We ran GGA-PBEsol on Al1 Fe2 Ni2 (#166) and found that its total magnetic moment per atom is 1.1 μB/atom.
When Ti4BC3 (Cm) is calculated with BLYP (remark: doubtful: it includes the strain energy of another functional's geometry), the ΔH_mix relative to TiB (Cmcm) and TiC (Cmcm) is 374.4 meV per atom.
We ran r²SCAN on lanthanum nickel borocarbide (LaNi2B2C) (#139) and found that its mean atomic volume is 12 Å³/atom.
When Ag2 Ba1 Pd1 (#166) is calculated with GGA-PBEsol, the mean ρ0 × λ over crystal directions is 16.93 10⁻¹⁶ Ω m², the in-plane ρ0 × λ (⊥ c) is 13.59 10⁻¹⁶ Ω m², the ρ0λ along c is 33.35 10⁻¹⁶ Ω m², the VRH Poisson's ratio is 0.344, the longitudinal acoustic velocity (polycrystalline average) is 3.138 km/s and the polycrystalline shear wave velocity is 1.530 km/s.
We ran HSE on Al1 In2 N1 Sb2 (#156) and found that its computed band-gap energy is 0.0 eV.
When zinc-blende gallium antimonide (#216) (+2.4% shear deformation between [001] and [110]) is calculated with r²SCAN, the strain energy is 2.253 meV per atom and the shear component of the stress tensor is 1.043 GPa.
When In2 Ir1 (#123) is calculated with r²SCAN, the crystallographic density Dx is 11.46 g/cm³, the mean nearest-neighbour distance is 2.795 Å, the cell parameter a is 3.117 Å, the lattice parameter c is 6.295 Å and the mean distance d_avg of the 12 nearest atoms from the Ir site is 2.903 Å.
When Ni4 Pt1 Zr1 (#216) (under 2.5 GPa) is calculated with LDA (VWN), the DOS near EF (about ±0.2 eV) is 1.060 states/eV per atom.
When Hg1 I3 P1 Zn2 (#6) (in the unit cell of Zn2HgAsI3) is calculated with PET-OMAD-S (machine-learned potential), the lowest ω_opt(Γ) (< 0 if imaginary) is 27.63 cm⁻¹.
When beta-TiCu3 (under uniaxial strain of -1.5% in the [100] direction, other dimensions fixed) is calculated with r²SCAN, the lowest ω_opt(Γ) (< 0 if imaginary) is 119.8 cm⁻¹.
We ran GGA-PBEsol on C1 In2 Ti6 (#123) and found that its compression modulus is 135 GPa.
When Ca3 S4 Sr1 (#123) is calculated with vdW-DF2 (remark: without LO-TO splitting), the highest-frequency Γ mode without LO–TO splitting is 278 cm⁻¹.
When Ba1 Cd1 Ga1 Pd1 (#160) (under uniaxial strain of +2% in the [0001] direction, other dimensions fixed) is calculated with HSE, the computed band-gap energy is 0.0 eV.
When lead metastannate (PbSnO3) (#167) is calculated with r²SCAN (remark: without LO-TO splitting), the highest-frequency Γ mode without LO–TO splitting is 746 cm⁻¹.
We ran GGA-PBEsol on C1 N5 Ta6 (#38) and found that its bulk resistivity at room temperature is 19 μΩ·cm.
We ran GW (G0W0@r2SCAN) on silicon carbide (SiC) (#44) ((100) plane strained biaxially by +1.6%) and found that its computed band-gap energy is 1.2 eV. When unstrained SiC (α, P63mc) is measured, the band gap is 3.03 eV.
We ran HSE on Ge1 Sn1 (#186) (under uniaxial strain of -0.5% in the [0001] direction) and found that its computed band-gap energy is 0.0 eV.
We ran HSE on Ir1 Ni1 (#59) (in the unit cell of IrRh) and found that its computed band-gap energy is 0.0 eV.
When Al3 Co4 Ge1 (#123) is calculated with PBEsol+DMFT, the largest persistent d-electron local moment in the paramagnet is 0.278 μB, the maximum short-time (τ = 0) d-shell moment is 1.339 μB and the mass enhancement m*/m is 1.516.
We ran PET-OMAD-S (machine-learned potential) on In2Ga2N3As (Pmm2) (+3.6% biaxial strain in the (010) plane, other dimensions held) and found that its strain energy is 30.89 meV per atom and its avg. in-plane stress (+ = tension) is 7.947 GPa.
We ran HSE on Ni2 Sb1 Sn1 (#166) (remark: doubtful: it relaxed to a cell whose proportions differ from the given one's by over 8%) and found that its compression modulus is 103 GPa.
We ran PET-OMat-S (machine-learned potential) on CsGaSbH (P3m1) and found that its enthalpy of formation is -0.3 eV/atom.
When Cs1 H1 Na1 P1 (#156) (under 3 GPa) is calculated with r²SCAN, the lowest ω_opt(Γ) (< 0 if imaginary) is 110.5 cm⁻¹, the mean high-frequency relative permittivity is 4.402, the isotropically averaged refractive index n(λ → ∞) is 2.098 and the refractive index difference ne − no is -0.042.
We ran r2SCAN+rVV10 on MgCr2SnO6 (R3) and found that its harmonic mean of the directional hole effective masses is 3.558 m0 and its maximum local spin moment is 2.593 μB.
We ran r²SCAN on Te1 Ti2 (#194) and found that its mean atomic volume is 20 Å³/atom.
We ran WC on Heusler HfPd2Sn (Fm-3m) and found that its mean atomic volume is 17 Å³/atom.
When Au2 Ge1 S3 Te1 Zn1 (#8) is calculated with WC (remark: doubtful: it includes the strain energy of another functional's geometry), the enthalpy of formation is -0.2 eV/atom.
We ran vdW-DF2 on Ni2 Pb1 Sc2 (#71) and found that its enthalpy of formation is -0.4 eV/atom.
When Ir1 Mg3 Si2 Y3 (#189) is calculated with r²SCAN, the crystallographic density Dx is 5.113 g/cm³, the mean nearest-neighbour distance is 2.823 Å, the cell parameter a is 7.189 Å, the lattice parameter c is 4.268 Å and the mean distance d_avg of the 9 nearest atoms from the Ir site is 2.809 Å.
When Al2 As1 In3 Sb4 (#160) is calculated with DFT-LDA, the mean atomic volume is 30 Å³/atom.
We ran GGA-PBEsol on Cd1 Hg2 S1 Te3 Zn1 (#38) ((001) plane strained biaxially by -2.4%) and found that its strain energy is 5.336 meV per atom and its avg. in-plane stress (+ = tension) is -1.198 GPa.
We ran r²SCAN on Al1 As3 B1 Ga1 (#156) (+3% equibiaxial strain in (0001), other strain components zero) and found that its strain energy is 20.73 meV per atom and its avg. in-plane stress (+ = tension) is 5.243 GPa.